Calculated properties

With DFT (r2SCAN), we obtain for Pt16BiSb [C2/m] a density of electronic states g(E) within roughly 0.4 eV on either side of the Fermi level of 0.956 states/eV per atom and a formation energy referenced to the I4/mmm phases of Pt8Sb and Pt8Bi of 1.013 meV per atom.

Calculations on neutral Si_{Ni} (next to 1 Si and 7 V) in V3CoNi2Si3 [No. 156] (36-atom supercell) with mBEEF yield a density of electronic states g(E) within roughly 0.4 eV on either side of the Fermi level of 0.684 states/eV per atom.

Calculations on Pt_{Ru} in filled skutterudite LaRu4As12 [No. 204] (substitution level 1/8) with r2SCAN+SOC yield a density of electronic states g(E) within roughly 0.4 eV on either side of the Fermi level of 0.124 states/eV per atom.

With DFT (LDA), we obtain for In3Se [No. 166] a density of electronic states g(E) within roughly 0.4 eV on either side of the Fermi level of 0.404 states/eV per atom.

With mBEEF, we obtain for HfTaSe4 [No. 2] a density of electronic states g(E) within roughly 0.4 eV on either side of the Fermi level of 0.371 states/eV per atom.

With DFT (r2SCAN), we obtain for Mo_{V} in NbVP [No. 157] (substitution level 1/9) a density of electronic states g(E) within roughly 0.4 eV on either side of the Fermi level of 0.525 states/eV per atom.

Calculations on Sc3AsS2 [No. 12] with WC yield a density of electronic states g(E) within roughly 0.4 eV on either side of the Fermi level of 0.456 states/eV per atom.

Calculations on In substituting for Si (site 3 of 3) in Mg9Si5 [P63/m] (1 in 10) with DFT (PBEsol) yield a density of electronic states g(E) within roughly 0.4 eV on either side of the Fermi level of 0.198 states/eV per atom.

Calculations on NbW3SSe7 [No. 6] with rVV10 yield a density of electronic states g(E) within roughly 0.4 eV on either side of the Fermi level of 0.375 states/eV per atom.

With DFT (r2SCAN), we obtain for Mn3In2Al [P2/m] a density of electronic states g(E) within roughly 0.4 eV on either side of the Fermi level of 0.576 states/eV per atom, a DOS spin polarization near E_F of -49.16 % and a maximum spin magnetic moment on a single atom of 3.681 μ_B.

With DFT (PBEsol), we obtain for Au4CuInSn6 [No. 1] a density of electronic states g(E) within roughly 0.4 eV on either side of the Fermi level of 0.388 states/eV per atom.

Calculations on Hf substituting for Nb (next to 1 C and 5 N) in ZrNbCN [P4mm] (25% Hf) with HISS yield a density of electronic states g(E) within roughly 0.4 eV on either side of the Fermi level of 0.258 states/eV per atom.

Calculations on S substituting for C in Zr4CN3 [P4/mmm] (1 in 4) with SOGGA11 yield a density of electronic states g(E) within roughly 0.4 eV on either side of the Fermi level of 0.308 states/eV per atom.

Calculations on neutral Nb_{Te} in Nb3Te2 [No. 139] (25-atom supercell) with vdW-DF3-opt1 yield a density of electronic states g(E) within roughly 0.4 eV on either side of the Fermi level of 0.681 states/eV per atom.

Calculations on neutral O_{i} in Zr5TiN6 [No. 164] (36-atom supercell) with DFT (LDA) yield a density of electronic states g(E) within roughly 0.4 eV on either side of the Fermi level of 0.316 states/eV per atom.

With DFT (PBEsol), we obtain for Ga_{Cu} in B2 PdCu (Ga doping level: 6.25%) a density of electronic states g(E) within roughly 0.4 eV on either side of the Fermi level of 0.742 states/eV per atom.